First-principles data

Compound & Symmetry & Method & Remark & Result \\
\hline
CGe2Pb3Si2 & Cm & HSE06 & - & calculated band gap 0.00 eV \\
BaBTe3 & P1 & PBEsol & doubtful & static permittivity 13.1 \\